| Compound | Symmetry | Theory | Result |
|---|---|---|---|
| CaMg3Au2 | Pmc21 | r²SCAN | mean atoms-in-molecules (AIM) charge on Ca 1.37 e; mean atoms-in-molecules (AIM) charge on Mg 1.44 e; mean atoms-in-molecules (AIM) charge on Au -2.85 e |
| C6H4CdN2O4S3 | P212121 | r2SCAN+rVV10 | electron effective mass along the a axis 9.4 m₀; electron effective mass along b 16 m₀; me*[001] 39 m₀ |
| orthorhombic Cl3 Rb1 Sr1 | Pnma | r2SCAN+rVV10 | average Bader volume of Rb 28.9 Å3; average Bader volume of Sr 18.5 Å3; average Bader volume of Cl 37.9 Å3 |
| shandite Rh3Sn2S2 | - | r²SCAN | size of the spin moment per rhodium atom with spin-orbit interaction included 0.17 μ_B; net spin magnetic moment including spin–orbit interaction 0.58 μB per formula unit |
| tetragonal Fe5 Hf4 V1 | P4/mmm | r²SCAN | total magnetic moment per atom 0.2 μ_B/atom |
| tetragonal Cl4 F2 Pt1 Rb2 | I4/mmm | r2SCAN+rVV10 | mean atoms-in-molecules (AIM) charge on Rb 0.88 e; mean atoms-in-molecules (AIM) charge on Pt 1.38 e; mean atoms-in-molecules (AIM) charge on Cl -0.47 e; mean atoms-in-molecules (AIM) charge on F -0.64 e |
| La8Bi3Te4Se | R-3m | r2SCAN+rVV10 | bismuth electric field gradient (Vzz) -2.48 ×10²¹ V/m²; asymmetry parameter η of the Bi EFG tensor 0.97; abs(CQ) for Bi 25.3 MHz; highest Bi NQR frequency 3.88 MHz; selenium electric field gradient (Vzz) 0.81 ×10²¹ V/m²; asymmetry parameter η of the Se EFG tensor 0.00 |
| Fr3Rb2(O2)4 | C2/m | r2SCAN+rVV10 | enthalpy of formation -1.0 eV atom⁻¹ |
| tetragonal Ga2 Ti1 V1 | P4/mmm | r²SCAN | enthalpy of formation -0.4 eV atom⁻¹ |
| cubic potassium auride | Pm-3m | r²SCAN | enthalpy of formation -0.3 eV atom⁻¹ |
| Sc2Rh5ZnGe2 | P4/mbm | r²SCAN | abs(CQ) for Zn 0.610 MHz; highest Zn NQR frequency 0.183 MHz; germanium electric field gradient (Vzz) -3.59 ×10²¹ V/m²; asymmetry parameter η of the Ge EFG tensor 0.11; abs(CQ) for Ge 17.0 MHz; highest Ge NQR frequency 2.83 MHz |
| CaBe2Ge2-type SmNi2As2 | - | r²SCAN | CIELAB lightness L* 76; a* -2; b* 1; metric chroma C*ab 2 |